Formula & Symmetry & Functional & Result \\
\hline
Mn3Nb2O9Zn & P3c1 & r²SCAN+U & mean net atomic charge of Zn from Bader analysis 1.37 e; mean net atomic charge of Mn from Bader analysis 1.57 e; mean net atomic charge of Nb from Bader analysis 2.81 e; mean net atomic charge of O from Bader analysis -1.30 e \\
C6H17Cl2N3O5Pt & P-1 & r²SCAN+rVV10 & mean net atomic charge of N from Bader analysis -1.15 e; mean net atomic charge of H from Bader analysis 0.21 e; mean net atomic charge of Pt from Bader analysis 1.39 e; mean net atomic charge of C from Bader analysis 0.90 e; mean net atomic charge of O from Bader analysis -1.19 e; mean net atomic charge of Cl from Bader analysis -0.49 e \\
Ga3I8Tl & C2/m & r²SCAN+rVV10 & mean net atomic charge of Tl from Bader analysis 0.66 e; mean net atomic charge of Ga from Bader analysis 0.90 e; mean net atomic charge of I from Bader analysis -0.42 e \\
AgAl5Se8 & P-42m & r²SCAN+rVV10 & mean net atomic charge of Ag from Bader analysis 0.32 e; mean net atomic charge of Al from Bader analysis 2.21 e; mean net atomic charge of Se from Bader analysis -1.42 e \\
AuAsSe & P21/c & r²SCAN+rVV10 & mean net atomic charge of Au from Bader analysis -0.07 e; mean net atomic charge of As from Bader analysis 0.37 e; mean net atomic charge of Se from Bader analysis -0.30 e \\
KLiO3Zn2 & P42/mnm & r2SCAN meta-GGA & mean net atomic charge of K from Bader analysis 0.83 e; mean net atomic charge of Li from Bader analysis 0.87 e; mean net atomic charge of Zn from Bader analysis 1.22 e; mean net atomic charge of O from Bader analysis -1.38 e \\
GaIrScTi & P4mm & r2SCAN meta-GGA & mean net atomic charge of Sc from Bader analysis 1.52 e; mean net atomic charge of Ti from Bader analysis 1.39 e; mean net atomic charge of Ir from Bader analysis -1.87 e; mean net atomic charge of Ga from Bader analysis -1.05 e \\
CaMgPt2Si2 & P-3m1 & r2SCAN meta-GGA & mean net atomic charge of Ca from Bader analysis 1.46 e; mean net atomic charge of Mg from Bader analysis 1.65 e; mean net atomic charge of Pt from Bader analysis -1.94 e; mean net atomic charge of Si from Bader analysis 0.39 e \\
I10OsY6 & P-1 & r²SCAN+rVV10 & mean net atomic charge of Y from Bader analysis 1.72 e; mean net atomic charge of Os from Bader analysis -3.11 e; mean net atomic charge of I from Bader analysis -0.72 e \\
LaNiZnSn2 & P4/nmm & r2SCAN meta-GGA & mean net atomic charge of La from Bader analysis 1.49 e; mean net atomic charge of Ni from Bader analysis -0.66 e; mean net atomic charge of Zn from Bader analysis -0.12 e; mean net atomic charge of Sn from Bader analysis -0.35 e \\
Co4IrS8 & C2/m & r2SCAN meta-GGA & mean net atomic charge of Co from Bader analysis 0.79 e; mean net atomic charge of Ir from Bader analysis 0.64 e; mean net atomic charge of S from Bader analysis -0.47 e \\
InMg8Ni2 & C2/m & r2SCAN meta-GGA & mean net atomic charge of Mg from Bader analysis 1.34 e; mean net atomic charge of Ni from Bader analysis -4.02 e; mean net atomic charge of In from Bader analysis -2.65 e \\